Ga4AlP5 (R3m), (11-20) surface, 7.6 Å film | revPBE | computed lowest direct bandgap 1.648 eV
NiPd(001) slab (Pmmn), slab thickness = 5.4 Å | PBE | ⟨dNN⟩ 2.516 Å | slab thickness between the outermost nuclei 3.831 Å | minimum interatomic distance 2.516 Å
LaNi2SiSn (I4mm), In dopant on a Si site, 1 of 5 replaced | PET-OMAD-S (machine-learned potential) | substitution energy E_sub 0.53 eV
Al3Co (Pm-3m) | PBEsol | theoretical density 4.344 g/cm3 | ⟨dNN⟩ 2.664 Å | unit-cell edge length a 3.767 Å | average distance from Al to its 12 nearest neighbors 2.664 Å | average distance from Co to its 12 nearest neighbors 2.664 Å
Fe2Ni3(100) slab (C2/m), slab thickness = 7.1 Å | LDA | net spin moment 1.51 μB per atom
BeCSiTe (R3m), 2D sheet, thickness 1 layer | PBE+D3(BJ) | cleavage energy 0.64 J/m^2
SSe7W4 (P3m1), Fe dopant on a W site (site 1 of 4), 1 of 12 replaced | PBE+D3(BJ) | substitution energy E_sub 2.09 eV
La2Si3N4O3 (P-421m), (100) surface, 11.7 Å film | PBEsol | ionisation energy 4.10 eV
Al2AsGaP2(11-20) slab (P3m1), slab thickness = 7.8 Å | PBEsol+D3(BJ) | ionisation energy 5.41 eV
CoFe(100) slab (Cmmm), slab thickness = 8.3 Å | PBEsol | spin polarization P close to the Fermi level -70.31 % | largest atomic spin magnetic moment 2.861 Bohr magnetons
BiSb5Ni6 (R32) | PBEsol | volume 17.2 Å3/atom
CrFeTe2 (P-3m1) | SevenNet-0 (machine-learned potential) | lowest zone-centre optic mode frequency (negative when imaginary) 56.14 cm-1
Al4PAs2Sb (P3m1), (11-20) surface, 10.2 Å film | vdW-DF-cx | computed bandgap 1.15 eV
AgCuGa2O4 (P-6m2), neutral missing Ga atom, supercell of 32 atoms | PBEsol | average outward displacement of the defect's nearest neighbors 0.131 Å | max. displacement of host atoms 0.166 Å
O3Pr2 (P-3m1) | PBEsol | enthalpy of formation -3.44 eV per atom [experiment: formation enthalpy = -432.5 kcal/mol (hexagonal, 298 K)]
MgO (Fm-3m) | SevenNet-l3i5 (machine-learned potential) | polycrystalline longitudinal elastic wave velocity vl 8.766 km s⁻¹ | transverse sound velocity vt of the polycrystalline aggregate 5.350 km s⁻¹ | θD^el 826.8 K [experiment: longitudinal speed of sound = 9.708 km/s (rock salt, 298 K, Hill average of single-crystal elastic constants, ultrasonic pulse), transverse speed of sound = 6.04 km/s (isotropic average), Debye temperature = 942 K (periclase, 298 K, from elastic constants, from room-temperature elastic data)]
AuCa6Mg(010) slab (C2/m), slab thickness = 8.7 Å | PBEsol | DOS within ~0.2 eV of EF 1.003 states/eV per atom
AuPb4Rh(100) slab (I422), slab thickness = 7.0 Å | LDA (remark: doubtful: the average over energy may be far from the value at the Fermi level itself, and can even change the other way) | DOS within ~0.2 eV of EF 0.515 states/eV per atom
Ge2Ni2Th (I4/mmm), +0.75% biaxial strain in the (001) plane, indexed on the ordered cell | PBEsol | unit-cell edge length a 4.165 Å | c 9.523 Å [experiment: unstrained Ge2Ni2Th (ThCr2Si2 type, I4/mmm): a = 4.161, c = 9.677 Å]
HfO8Si2Sn (I-4m2) | MACE-MPA-0 (machine-learned potential) | compression modulus 205 GPa
half-Heusler CoSbTi(110) slab, slab thickness = 10.4 Å | r2SCAN | ⟨dNN⟩ 2.440 Å | slab thickness between the outermost nuclei 8.685 Å | minimum interatomic distance 2.272 Å
Ga3Zr(100) slab (I4/mmm), slab thickness = 9.7 Å | vdW-DF-cx | WF 4.31 eV
As2Ga3P (P3m1), Se dopant on a P site, 1 of 4 replaced | PBE+D3(BJ) (remark: doubtful: it includes the strain energy of another functional's geometry) | substitution energy E_sub 0.42 eV
CrVP2 (Imm2), (010) surface, 7.9 Å film | WC (remark: doubtful) | computed bandgap 0.00 eV
Sr2MgH6 (P-3m1), neutral H vacancy, 27-atom cell, from the pure elements | PBE+D3(BJ) (remark: doubtful: it includes the strain energy of another functional's geometry) | defect formation energy 1.28 eV
β-Sn(110) slab (I41/amd), slab thickness = 8.2 Å | PBEsol | ⟨dNN⟩ 2.967 Å | slab thickness between the outermost nuclei 6.180 Å | minimum interatomic distance 2.967 Å
Ni(001) slab (Fm-3m), slab thickness = 8.7 Å | revPBE (remark: doubtful: it includes the strain energy of another functional's geometry) | surface energy per unit area 2.05 J/m^2 [experiment: Ni (Fm-3m): mean surface energy = 2.28 J/m² (solid-vapor surface)]
GeO6SnZn2 (Ima2) | r2SCAN | effective mass of electrons 0.32 m₀
CSi3 (P-4m2), Co substituting for Si (next to 2 C), 1 in 24 | PBEsol | DOS within ~0.4 eV of EF 0.243 states/eV per atom
In2Al3As5 (C2) | PBEsol (remark: doubtful) | volume 24.8 Å3/atom
Ga3N8V3 (P-6) | PBEsol | unit-cell edge length a 8.137 Å | c 3.134 Å
CeNa2Se4Y (C2/m) | PW91 | net spin moment 0.12 μB per atom